Ba2Au (I4/mmm), neutral Ba vacancy, 27-atom cell, Ba-rich / vdW-DF2 (remark: doubtful: it includes the strain energy of another functional's geometry) / formation energy 0.81 eV
Ga$_{4}$B$_{2}$As$_{5}$Sb (P3m1), point defect As$_\text{B}^{0}$ (site 2 of 2), pure-element reservoirs, 36-atom supercell / MS-PBEl (remark: doubtful: it includes the strain energy of another functional's geometry) / formation energy -0.23 eV
Hg$_{2}$Cd$_{2}$SSe$_{3}$ (R3m), point defect V$_\text{Se}^{0}$ (next to 1 Cd and 3 Hg), pure-element reservoirs, 32-atom supercell / hybrid DFT (HSE06) (remark: doubtful: it includes the strain energy of another functional's geometry) / formation energy 2.51 eV
ZnAg$_{2}$CaF$_{8}$ (C2/m), point defect Cu$_\text{i}^{0}$, pure-element reservoirs, 24-atom supercell / DFT (r2SCAN) / formation energy -2.37 eV
GaInZnSe$_{3}$Te (P1), point defect In$_\text{i}^{0}$, pure-element reservoirs, 35-atom supercell / PBEsol+D3(BJ) (remark: doubtful: it includes the strain energy of another functional's geometry) / formation energy 1.48 eV
HfTi4C2N3 (C2/m), neutral N vacancy (next to 1 Hf and 5 Ti), 30-atom cell, from the pure elements / DFT (r2SCAN) / formation energy 3.14 eV
CuZn2GaSe4 (R3m), neutral Ga vacancy, 32-atom cell, from the pure elements / DFT (PBEsol) / formation energy -0.10 eV
Rh$_{2}$MgSi (Fm$\bar{3}$m), point defect Si$_\text{Mg}^{0}$, pure-element reservoirs, 32-atom supercell / SCAN (remark: doubtful: it includes the strain energy of another functional's geometry) / formation energy 0.77 eV
Al$_{2}$Ga$_{6}$P$_{3}$As$_{5}$ (Pm), point defect V$_\text{As}^{0}$ (site 2 of 5), pure-element reservoirs, 32-atom supercell / PBEsol+D3 (remark: doubtful: it includes the strain energy of another functional's geometry) / formation energy 3.61 eV
VLiN$_{2}$ (I$\bar{4}$2d), point defect v$_\text{Li}^{0}$, pure-element reservoirs, 40-atom supercell / SevenNet-0 (machine-learned potential) / formation energy 2.55 eV
Co$_{2}$RhNb$_{2}$ (P4/mbm), point defect V$_\text{Co}^{0}$, pure-element reservoirs, 30-atom supercell / TM (remark: doubtful: it includes the strain energy of another functional's geometry) / formation energy 0.91 eV
Ga$_{4}$Au$_{7}$Y$_{3}$ (P$\bar{1}$), point defect V$_\text{Y}^{0}$ (site 2 of 2), pure-element reservoirs, 28-atom supercell / hybrid DFT (HSE06) (remark: doubtful: it includes the strain energy of another functional's geometry) / formation energy 3.59 eV
Sn2GeTe4 (P-1), neutral Te vacancy (5-fold site), 35-atom cell, from the pure elements / DFT (PBEsol) / formation energy 1.01 eV
AlGa$_{6}$Sb$_{7}$ (P1), point defect Ga$_\text{Sb}^{0}$ (site 2 of 7), pure-element reservoirs, 28-atom supercell / PET-OMat-S+D3(BJ) (machine-learned potential) / formation energy 1.11 eV
TiNb$_{2}$Ta$_{3}$C$_{6}$ (P$\bar{1}$), point defect V$_\text{C}^{0}$ (next to 3 Nb and 3 Ta), pure-element reservoirs, 24-atom supercell / DFT (r2SCAN) / formation energy 0.59 eV
Al$_{2}$Cu$_{3}$Ti$_{5}$ (P3m1), point defect Al$_\text{Cu}^{0}$ (site 3 of 3), pure-element reservoirs, 40-atom supercell / DFT (r2SCAN) / formation energy -0.22 eV
Al$_{4}$CuIrRu$_{2}$ (P4/mmm), point defect Cu$_\text{Ru}^{0}$ (site 2 of 2), pure-element reservoirs, 32-atom supercell / hybrid DFT (HSE06) (remark: doubtful: it includes the strain energy of another functional's geometry) / formation energy 2.07 eV
In$_{7}$Ag$_{4}$Au (Amm2), point defect V$_\text{In}^{0}$ (6-fold site), pure-element reservoirs, 24-atom supercell / DFT (r2SCAN) / formation energy 0.75 eV
Ti5Co3 (P63/mcm), neutral Ti vacancy (8-fold site), 32-atom cell, Co-rich / r2SCAN+rVV10 / formation energy 1.19 eV
chromium dinitride (P$\bar{6}$m2), point defect V$_\text{Cr}^{0}$, 36-atom supercell, N-rich conditions / hybrid DFT (HSE06) (remark: doubtful: it includes the strain energy of another functional's geometry) / formation energy 7.07 eV
Y3ZrO (Pm-3m), neutral Zr vacancy, 40-atom cell, from the pure elements / DFT (r2SCAN) / formation energy 0.77 eV
Zn$_{4}$Ag$_{3}$Rh (P4/mmm), point defect Zn$_\text{Rh}^{0}$, pure-element reservoirs, 32-atom supercell / DFT (PBEsol) (remark: doubtful) / formation energy 0.89 eV
ZnMgTe$_{2}$ (Pnma), point defect V$_\text{Zn}^{0}$, pure-element reservoirs, 32-atom supercell / r2SCAN+D3(BJ) (remark: doubtful: it includes the strain energy of another functional's geometry) / formation energy 2.76 eV
Co$_{2}$SrGeN (Cmcm), point defect V$_\text{Co}^{0}$, pure-element reservoirs, 30-atom supercell / r2SCAN+rVV10 (remark: doubtful: it includes the strain energy of another functional's geometry) / formation energy 0.85 eV
Cs2HgF6 (Fm-3m), neutral F vacancy, 36-atom cell, from the pure elements / DFT (r2SCAN) / formation energy 0.58 eV
Ti6Ga2N (P4/mmm), neutral N vacancy, 36-atom cell, from the pure elements / r2SCAN-L (remark: doubtful: it includes the strain energy of another functional's geometry) / formation energy 3.86 eV
AgGeAsO$_{5}$ (C2/c), point defect V$_\text{Ge}^{0}$, pure-element reservoirs, 32-atom supercell / DFT (r2SCAN) / formation energy 8.02 eV
HgCd$_{5}$Se$_{5}$Te (Cm), point defect V$_\text{Se}^{0}$ (site 3 of 5), pure-element reservoirs, 36-atom supercell / hybrid DFT (HSE06) (remark: doubtful: it includes the strain energy of another functional's geometry) / formation energy 2.21 eV
ThBaP$_{2}$O$_{8}$ (C2/c), point defect V$_\text{O}^{0}$ (site 3 of 4), pure-element reservoirs, 48-atom supercell / r2SCAN+D3(BJ)-ATM (remark: doubtful: the cell isn't fully relaxed) / formation energy 5.06 eV
URuB4 (Cmmm), neutral U vacancy, 24-atom cell, from the pure elements / DFT (PBEsol) / formation energy 4.26 eV
CsBiSTe (R3m), neutral Te vacancy, 28-atom cell, from the pure elements / vdW-DF2 / formation energy 1.58 eV
Ba2CaSnTe4 (P2/m), neutral Te vacancy (next to 3 Ba, 2 Ca and 1 Sn), 32-atom cell, from the pure elements / r2SCAN+SOC (remark: doubtful: it includes the strain energy of another functional's geometry) / formation energy 3.87 eV